[r2SCAN+rVV10] borophosphosilicate glass with three B and two P to 14 Si (modelled as Si28B6P4O75), reaction P=O + NH3 → P(NH2)-OH of one molecule with one P=O bond, at one 1.46 Å bond picked for a low product, with the attacked P bonded to 4 O, and the double bond's O to 1 P, at the transition state (remark: the glass is a bond-switching model): partial charge of the attacked phosphorus from Bader analysis = 3.72 e, double-bond O Bader charge = -1.42 e, Bader charge on the N atom of the molecule = -1.46 e, net atomic charge of the transferred H from Bader analysis = 0.58 e
[DFT-LDA] Sr/Si co-substituted wurtzite GaN with cation-site fractions of 8.33% Sr and 8.33% Si, cell and ions relaxed to zero stress, single Ga40Sr4Si4N48 SQS cell (remark: not checked against measurements): a-axis lattice constant = 3.191 Å, c = 5.205 Å
[harmonic transition-state theory on optB88-vdW//rev-vdW-DF2] the reaction cyclo[C(CC)CCH(O)CHCHCH]* + O* → cyclo[C(CC)CCH(O)CCHCH]* + OH* on Mo(111) (remark: the same calculation in rev-vdW-DF2 missed its lab check on barriers): log10 of the forward rate coefficient in s⁻¹ per surface site at 200 °C, for unit coverages of the reactants = -5.7, log10 of the forward rate coefficient in s⁻¹ per surface site at 300 °C, for unit coverages of the reactants = -2.5, log10 of the forward rate coefficient in s⁻¹ per surface site at 400 °C, for unit coverages of the reactants = -0.2, log₁₀(k_−1/s⁻¹), reverse step, per site with θ = 1 for each reacting adsorbate, T = 300 °C = 5.5
[r2SCAN meta-GGA] amorphous In-Ga-Zn oxide (In:Ga:Zn = 3:1:1), O atom (bonded to 3 In and 1 Ga; 3.09 Å from the defect) at an O vacancy holding one H (charge +1; as H on metal; the missing O was bonded to 3 In; nearest metals In at 2.1 Å, In at 2.1 Å, In at 2.1 Å, Ga at 3.5 Å and In at 3.8 Å) (remark: not checked against measurements; a learned potential made the glass; without the cell's charged background, about 0.2 eV higher per unit of positive charge; with the core hole its sign may differ): initial-state oxygen 1s core-electron binding energy minus its mean value in the film without defects = 0.52 eV, initial-state ΔBE(O 1s) vs. the same atom without the defect = 0.22 eV
[harmonic transition-state theory on r2SCAN+rVV10//rev-vdW-DF2] reaction HMe-amd* → Me-amd* + H* on Si-terminated CoSi2(111), HMe-amd: N,N'-dimethylacetamidine, Me-amd: N,N'-dimethylacetamidinate (remark: the same calculation in rev-vdW-DF2 missed its lab check on barriers): log10(k_1/s⁻¹), forward step, T = 200 °C = 6.2, log10(k_1/s⁻¹), forward step, T = 300 °C = 7.3, log10(k_1/s⁻¹), forward step, T = 400 °C = 8.0, log₁₀(k_−1/s⁻¹), reverse step, per site with θ = 1 for each reacting adsorbate, T = 300 °C = 2.1, common logarithm of the reaction probability per molecule striking the surface from the gas at 300 °C = 0.0
[r2SCAN + T-matrix and Boltzmann transport] cassiterite (tin dioxide), iron-for-tin substitution, charge state +1, 3 unpaired electrons, free-carrier scattering neglected, defect concentration 1 × 10²⁰ cm⁻³, directionally averaged (remark: this method missed its lab check on dopants that give free carriers; leaves out scattering by the defect's spin or reorientation; the change in the bonds probably reaches beyond the atoms calculated): lattice thermal conductivity at 300 K with defect scattering from the mass difference only = 42.7 W/(m·K)
[r2SCAN meta-GGA] SiO2 (silica) (No. 152), low-quartz structure, equal triaxial tension, σ_1 = σ_2 = σ_3 (remark: the structure may change to another form before the highest stress): hydrostatic stress σ_h (tension positive) at 10% average linear strain = 22.2 GPa, hydrostatic stress σ_h (tension positive) at 12% average linear strain = 25.8 GPa, hydrostatic stress σ_h (tension positive) at 14% average linear strain = 28.4 GPa, hydrostatic stress σ_h (tension positive) at 16% average linear strain = 30.2 GPa, hydrostatic stress σ_h (tension positive) at 18% average linear strain = 31.3 GPa, hydrostatic stress σ_h (tension positive) at 18.5% average linear strain = 31.5 GPa
[HSE06 ΔSCF on r2SCAN+rVV10 geometries] β-Si3N4(0001) with 6.0 NH2 and 6.0 NH per nm², surface N atom (bonded to 2 H and Si, and to Hf of the adsorbate; donating an H bond to N; 0.1 Å above the adsorbate-free surface's top heavy atom; one of 2 alike) beside the adsorbed product of the step Hf-N-H* + SiH2I2 → Hf-N-SiH2I* + HI (earlier: HfCl4 binds at N-H and loses Cl as HCl, then NH3 replaces the grafted group's Cl with NH2, releasing HCl (three times)), coverage 0.67 per nm² (remark: its lab check passed, but had no case like this; the product may have lower forms): BE(N 1s) relative to E_vac of the surface prior to adsorption (single-line experimental calibration) = 402.16 eV, nitrogen 1s core-electron binding energy shift (ΔCEBE) from the same level in the substrate = 1.73 eV